Calculated properties

* monoclinic O2Zr, boron interstitial defect: r²SCAN Bader charge of the B atom (defect charge -1) 0.15 e, Bader charge of the B atom (defect charge -3) -0.68 e
* cubic indium aluminum phosphide InAl3P4 (#215), boron-for-phosphorus substitution, atomically ordered alloy: r²SCAN (remark: this charge state isn't settled) Bader charge of the B atom (defect charge 0) -1.90 e
* zinc-blende ZnS (F-43m), interstitial B: r²SCAN Bader charge of the B atom (defect charge +3) 1.75 e, Bader charge of the B atom (defect charge +1) 0.82 e, Bader charge of the B atom (defect charge 0) 0.43 e, Bader charge of the B atom (defect charge -1) 0.26 e